Simulation summary

When Pd₂P₄SO₁₁ [P2, no. 3] is calculated with HSE06, the enthalpy of formation is -1.67 eV atom⁻¹.
We ran r²SCAN on NiNb₂Si₂ [P4/mbm, no. 127] and found that its enthalpy of formation is -0.56 eV atom⁻¹.
When ordered AlAs₀.₄Sb₀.₆ [R3m, no. 160] is calculated with WC, the enthalpy of formation is -0.25 eV atom⁻¹.
We ran SevenNet-0+D3(BJ) (machine-learned potential) on K2TeO4 [I-42m] and found that its enthalpy of formation is -1.45 eV atom⁻¹.
We ran SCAN+rVV10 on SnNi₂ [P4/nmm, no. 129] and found that its enthalpy of formation is -0.11 eV atom⁻¹.
When Sn2GeC5 [P3m1] is calculated with HSE06, the enthalpy of formation is 1.22 eV atom⁻¹.
When Ga₂In₂BSb₅ [I4̄m2, no. 119] is calculated with WC, the enthalpy of formation is 0.12 eV atom⁻¹.
When ordered Ba₀.₅Sr₀.₅GeO₃ [Fm3̄m, no. 225] is calculated with r²SCAN, the enthalpy of formation is -2.36 eV atom⁻¹.
We ran PBEsol on AlIr₂HfY [I4̄m2, no. 119] and found that its enthalpy of formation is -0.82 eV atom⁻¹.
When SnZrTe₄ [I4̄, no. 82] is calculated with PBEsol, the enthalpy of formation is -0.22 eV atom⁻¹.
We ran PET-OMat-S (machine-learned potential) on ScHfSb [P4/nmm] and found that its enthalpy of formation is -0.65 eV atom⁻¹.
We ran HSE06 on Ti₃Se [Cmcm, no. 63] and found that its enthalpy of formation is -0.73 eV atom⁻¹.